We ran HSE06 on the (100) face of Ga₄InAs₂Sb₃ (#119) (d_slab = 6.4 Å) and found that its VBM depth below vacuum is 4.82 eV.
We ran LDA on the (110) face of NbY₄N₅ (#79) (d_slab = 5.3 Å) and found that its workfunction is 1.48 eV.
We ran r²SCAN-L on ScPt2Si2 (P4/nmm) and found that its N(E) within ~0.4 eV of EF is 0.471 states/eV per atom.
When the (110) face of WTaGe₂Si₂ (#123) (d_slab = 11.6 Å) is calculated with LDA (remark: doubtful: it includes the strain energy of another functional's geometry), the γ_surf is 2.27 J/m2.
When AlGa₄Pd (#140) is calculated with PET-OMat-S (machine-learned potential), the incompressibility is 77 GPa.
When Y-site Lu (Lu_Y) (next to 12 Si) in RhY₂Si₃ (#194) (on 1 of 8 sublattice sites) is calculated with LDA, the N(E) within ~0.4 eV of EF is 0.325 states/eV per atom.
When Zr-site Ta (Ta_Zr) (site 2 of 2) in Zr₂HfSc (#62) (on 1 of 16 sublattice sites) is calculated with PBEsol, the substitution energy E_sub is 0.55 eV.
We ran PBEsol on the (100) face of Mo₆WNb₂ (#12) (d_slab = 6.1 Å) and found that its N(E) within ~0.2 eV of EF is 1.071 states/eV per atom.
We ran PBEsol on a neutral vacant Al site (Va_Al) in AlCu₂Ag (#99) (32 atoms/cell) and found that its N(E) within ~0.4 eV of EF is 0.288 states/eV per atom.
We ran PET-OMAD-S (machine-learned potential) on Mo-site Pt (Pt_Mo) (10-fold site) in Al₄Mo (#8) (on 1 of 6 sublattice sites) and found that its substitution energy E_sub is -0.86 eV.
We ran PET-OMat-S (machine-learned potential) on a neutral C self-interstitial (Cᵢ) in W₃Ti₂Hf₃C₄ (#156) (vs. pure elements, 48 atoms/cell) and found that its formation enthalpy is -2.23 eV.
We ran r2SCAN on the (110) face of SrBa (#227) (d_slab = 10.1 Å) and found that its average nearest-neighbour interatomic distance is 4.156 angstrom, its slab thickness between the outermost nuclei is 6.950 angstrom and its shortest interatomic distance is 4.110 angstrom.
We ran r2SCAN on Nb₃Ti₂N₅ (#12) and found that its lattice constant a is 9.658 angstrom, its cell parameter along the b axis is 4.327 angstrom, its unit cell dimension c is 6.881 angstrom, its calculated density is 7.205 g/cm^3, its average nearest-neighbour interatomic distance is 2.132 angstrom and its conventional-cell β is 134.6 °.
We ran TASK on the (010) face of HfAg₂BaSe₄ (#23) (d_slab = 11.4 Å) and found that its VBM depth below vacuum is 5.75 eV.
We ran PET-OMat-S (machine-learned potential) on the (010) surface of GaAl4P4As (Cm) (7.8 Å film) and found that its γ_surf is 0.81 J/m2.
When the (0001) face of Al₄Co₂Ir (#166) (d_slab = 6.5 Å) is calculated with HSE06, the workfunction is 4.35 eV.